Computed values

TiNiSi₄ in R3̄m by PET-OMat-S (machine-learned potential) -> ΔEf -0.34 eV per atom
BaZn2Al in R-3m by HSE06 -> ΔEf -0.19 eV per atom